gaseous methyl isocyanide (CNMe), C atom (bonded to N), isolated molecule by all-electron r²SCAN ΔSCF on r²SCAN+rVV10 geometries => XPS chemical shift of C 1s vs. C bonded to 4 H in CH4(g) 1.47 eV
bare Pt(111), C atom (in C2H6N; bonded to 3 H and N; one of 2 alike) of the adsorbed product of the step Ti(NMe2)4 → Ti(NMe2)3* + NMe2*, coverage 0.94 per nm² by r²SCAN ΔSCF on r²SCAN+rVV10 geometries (remark: not checked against measurements; the program warned about the relaxation's electronic state; the product may have lower forms) => core-level C 1s binding-energy shift (relative to C bonded to 3 H and N in gaseous Ti(NMe2)4, a mean over 8 such atoms, after adding the adsorbate-free surface's work function) -0.04 eV, initial-state part of the C 1s shift (relative to C bonded to 3 H and N in gaseous Ti(NMe2)4, a mean over 8 such atoms, after adding the adsorbate-free surface's work function) 2.28 eV, final-state (screening) part of the C 1s shift (relative to C bonded to 3 H and N in gaseous Ti(NMe2)4, a mean over 8 such atoms, after adding the adsorbate-free surface's work function) -2.32 eV
OH-terminated amorphous Al2O3 (7.2 OH nm⁻²), C atom (bonded to 2 H, N and C) of intact adsorbed EtNH2, coverage 0.90 per nm² by HSE06 ΔSCF on r²SCAN+rVV10 geometries (remark: not checked against measurements; one small patch, and a learned potential made the glass; the surface is metastable, as it has a lower form) => core-level C 1s binding-energy shift (relative to C bonded to 2 H, N and C in gaseous EtNH2) 0.23 eV
SiO2/4H-SiC(1-100), C atom (bonded to 3 Si at 1.79 to 1.81 Å; 2.8 Å from the defect's centre; 0.8 Å into the 4H-SiC from the interface) at C on Si's site (charge -1; spin moment 1 μB; 2.3 Å into the 4H-SiC from the interface) in a stack by r²SCAN ΔSCF on HSE06 geometries (remark: atoms' shifts narrowly missed their lab check; one small model of the interface; the mean of any spin-split line) => C 1s binding energy minus its average over interior sites of the 4H-SiC without the defect -2.20 eV